DFT results

Compound  Symmetry  Case  experimental value  Functional  Remark  Result
rhombohedral Na2Li2SrP2  R-3m  -  -  LDA  -  E_form -0.74 eV/atom
tetragonal Nb2FeNiSn2  I-42d  -  -  PBEsol  -  electron effective mass 0.82 m_e
orthorhombic Nb3MoRu2  Cmmm  -  -  SOGGA  -  DOS within ~0.2 eV of EF 0.732 states/eV per atom
Mn2GaBi3  P-4m2  -  -  r2SCAN  -  crystal density 9.496 g/cm^3; avg. NN distance rNN 2.943 Å; unit-cell edge length a 4.166 Å; length of lattice vector c 8.125 Å; mean distance between the manganese site and the 9 closest atoms 3.025 Å
monoclinic Na2AcLuSe4  P2/m  -  -  PBEsol  -  lowest zone-centre optic mode frequency (negative when imaginary) 47.09 cm-1
hexagonal BaAs  P-62m  -  -  PBEsol  -  GH 16.93 GPa; VRH Young's modulus 44.14 GPa; elastic stiffness coefficient c11 57.33 GPa; elastic stiffness coefficient c12 29.99 GPa; elastic stiffness coefficient c13 27.16 GPa
TiSn  P63/mmc  -  -  SOGGA  doubtful: it relaxed to a cell whose proportions differ from the given one's by over 8%  lowest zone-centre optic mode frequency (negative when imaginary) 117.7 cm-1
rhombohedral ordered Zr0.5Ti1.5Mo3Cr  R3m  -  -  r2SCAN  -  E_form 0.02 eV/atom
tetragonal WNi  P4/mmm  lattice parameters set to WIr values  -  PBEsol+SOC  -  magnetization M 0.00 Bohr magnetons per atom
TiRu2RhAl2  P4mm  -  -  revTPSS  -  volume per atom 13.6 Å³ per atom
TeO2  C2  at 6 GPa  TeO2 (α, P41212) at ambient pressure: optical gap 3.75 eV  DD-r2SCANH  -  calculated band gap 4.15 eV
tetragonal Sr4SbBiO  I4mm  -  -  LDA  doubtful: it includes the strain energy of another functional's geometry  E_form -1.67 eV/atom
cubic Au3VSe4  P-43m  (110) biaxial strain, ε = -0.75%  -  r2SCAN  -  total energy per atom referenced to zero strain 0.528 meV per atom; average in-plane stress (tensile positive) -0.411 GPa
tetragonal ordered AlP0.8As0.2  I-4m2  -  -  revTPSS  -  volume per atom 21.0 Å³ per atom
ScGa5N6  P-4m2  -  -  r2SCAN  -  directional harmonic mean hole mass ⟨1/mh*⟩⁻¹ 0.684 m_e
monoclinic La4PAsBiSb  P2/m  -  -  MACE-MPA-0 (machine-learned potential)  -  volume per atom 32.1 Å³ per atom
monoclinic Rb2NaInI3Cl  Pm  -  -  PBEsol  -  E_form -1.36 eV/atom
Y2AlN3  Immm  -  -  HSE06  -  calculated band gap 1.63 eV
cubic LiZrPdAl  F-43m  -  -  HSE06  -  calculated band gap 1.09 eV
Cs2SrCdCl6  Fm-3m  -0.8% biaxial strain in the (110) plane  -  mBEEF  -  total energy per atom referenced to zero strain 0.915 meV per atom; average in-plane stress (tensile positive) -0.375 GPa
orthorhombic lanthanum yttrium oxide  -  (001) biaxial strain, ε = +2.4%  -  PBEsol  without LO-TO splitting  highest Γ-point phonon frequency 588 cm-1
η-Ti3N2  -  -  -  r2SCAN+rVV10  -  E_form -1.74 eV/atom
tetragonal AlB4N5  I-4  at 8 GPa  -  PBEsol  -  lowest zone-centre optic mode frequency (negative when imaginary) 455.8 cm-1; mean κ_lat (T = 300 K) 215.9 W/(m·K); lattice thermal conductivity perpendicular to the c axis at 300 K 216.5 W/(m·K); phonon thermal conductivity along the c-axis at 300 K 214.8 W/(m·K); average lattice thermal conductivity of the isotopically pure crystal at 300 K 233.2 W/(m·K)
Mo5WCo2  P-4m2  -  -  HSE12s  -  DOS within ~0.4 eV of EF 0.505 states/eV per atom; spin polarisation near the Fermi level 4.30 %; largest atomic spin magnetic moment 2.619 Bohr magnetons